Simulation summary

a shorted capacitor of wurtzite Ga0.67Sc0.33N (0001) between W-ended WN(0001) electrodes (8 cation planes thick, ordered alloy with zigzag chains of the rarer cation, NiAs-type WN strained to fit the film, single domain, planes counted from the interface that the polarization points away from) was studied in r2SCAN+rVV10 (remark: not checked against measurements; an interface reacted), where its polar cation–anion offset (out of plane, cation plane no. 1) equals 1.22 Å, its polar cation–anion offset (out of plane, cation plane no. 2) equals 0.59 Å, its polar cation–anion offset (out of plane, cation plane no. 3) equals 0.58 Å, its polar cation–anion offset (out of plane, cation plane no. 4) equals 0.58 Å, its polar cation–anion offset (out of plane, cation plane no. 5) equals 0.59 Å and its polar cation–anion offset (out of plane, cation plane no. 6) equals 0.61 Å.